Simulation summary

According to PBE, a (100) slab of V-Cr-Pt compound VCrPt4 in C2/m, No. 12 (thickness t = 16.8 Å) (remark: not the ground state) has a specific surface energy of 2.0 J m⁻².